Simulation summary

Formula & Space group & Theory & Remark & Result & lab value \\
\hline
trigonal S & No. 152 & DFT-LDA & doubtful: it relaxed to a cell whose proportions differ from the given one's by over 8% & bulk modulus K 33 GPa & S (orthorhombic, Fddd): bulk modulus = 7.7 GPa \\
hexagonal WSi2 & P6422 & r2SCAN meta-GGA & - & Hill shear modulus 165.9 GPa; VRH Young's modulus 403.9 GPa; c$_{11}$ 465.8 GPa; c$_{12}$ 82.53 GPa; c$_{13}$ 149.4 GPa; c$_{33}$ 448.6 GPa & WSi2 (I4/mmm): shear modulus = 204 GPa, Young's modulus = 468 GPa \\